DFT results

formula; symmetry; case; functional; result
PdY2Si3; Fmmm; (001)-oriented surface, outermost layer half a layer of Y, subsurface 2 Si; r²SCAN; surface relaxation Δz of the outer Y atoms (relative to the slab center, outward positive) -0.21 Å
Ga4As3N; P-43m; (100)-oriented surface, outermost layer half a layer of As, subsurface 2 Ga; r²SCAN; surface relaxation Δz of the outer As atoms (relative to the slab center, outward positive) 0.04 Å
SrYCuSe2S; Cmcm; (011) surface, ending in Cu over Se; r²SCAN; surface relaxation Δz of the outer Cu atoms (relative to the slab center, outward positive) -0.36 Å
Pd2PuSi2; I4/mmm; (101)-oriented surface, outermost layer half a layer of Pu, subsurface Pd; r²SCAN; surface relaxation Δz of the outer Pu atoms (relative to the slab center, outward positive) -0.21 Å
CoCu2YBa2O7; Pmmm; (011)-oriented surface, outermost layer half a layer of O, subsurface CuO; r²SCAN; surface relaxation Δz of the outer O atoms (relative to the slab center, outward positive) -0.30 Å
C12H24Br2FeN24O6; P-1; (1-10) surface, ending in H (out of 3 H) over BrO, 2 H (out of 3 H) and H; r²SCAN+rVV10; surface relaxation Δz of the outer H atoms (relative to the slab center, outward positive) -0.26 Å
ZnMgSe2; Pmn21; (100)-oriented surface, outermost layer ZnMgSe2, subsurface ZnMgSe2; r²SCAN+rVV10; "surface relaxation Δz of the outer Mg atoms (relative to the slab center, outward positive) -0.33 Å; surface relaxation Δz of the outer Zn atoms (relative to the slab center, outward positive) -0.55 Å"
CdSr2As2; Cmc21; (130)-oriented surface, outermost layer Sr, subsurface Cd; r²SCAN+rVV10; surface relaxation Δz of the outer Sr atoms (relative to the slab center, outward positive) -0.08 Å